TASK gives Ga replacing Hf near the interface of an amorphous HfO2 layer on amorphous In3GaZn2O8 (1.4 Å from interface 1 in a-HfO2, coordinated by 6 O) (remark: one site in one model; one charge is only metastable; the glass itself may hold the carrier; the same calculation in HSE06 missed its lab check) a 0/-1 CTL referenced to the VBM of amorphous In3GaZn2O8 of -0.90 eV.